Calculated properties

Within VASP (PBEsol), Ta Σ5(210) GB + Be + H is found to have a boundary energy of 0.093 J/m², an embrittling potency of -0.215 eV per solute and a boundary expansion of 0.616 Å.